First-principles data

Ta2Co (I4/mcm), +2% biaxial strain in the (110) plane / r²SCAN (remark: doubtful: the average over energy may be far from the value at the Fermi level itself, and can even change the other way) / density of states within about 0.2 eV of the Fermi level 0.863 states/eV per atom
monoclinic MoO2I2 (C2/c) / SCAN+rVV10 / density of states within about 0.2 eV of the Fermi level 0.147 states/eV per atom
orthorhombic VNiIrPt (Pmmm) / r²SCAN / density of states within about 0.2 eV of the Fermi level 0.766 states/eV per atom / mean Fermi velocity 3.519 10⁵ m/s / spin polarisation near the Fermi level 15.59 % / largest spin moment on one atom 0.871 μB
tetragonal WMoRh2 (P4/mmm) / LDA / density of states within about 0.2 eV of the Fermi level 0.469 states/eV per atom / mean Fermi velocity 7.322 10⁵ m/s
NiSi2 (P4/mmm) / HSE06 / density of states within about 0.2 eV of the Fermi level 0.291 states/eV per atom / mean Fermi velocity 7.368 10⁵ m/s
tetragonal Sr2CaLaIr (P4/mmm) / HSE06 / density of states within about 0.2 eV of the Fermi level 0.604 states/eV per atom / shear modulus (Hill average) 17.53 GPa / Young's modulus (Hill average) 44.31 GPa / elastic constant C11 52.61 GPa / elastic constant C12 9.70 GPa / elastic constant C13 20.38 GPa
SnGe4C (I-4m2), at 2 GPa / SOGGA / density of states within about 0.2 eV of the Fermi level 0.252 states/eV per atom
hexagonal InVSe2 (P-6m2), +2.25% shear strain between [0001] and [1-100] / LDA / density of states within about 0.2 eV of the Fermi level 0.560 states/eV per atom / mean Fermi velocity 3.480 10⁵ m/s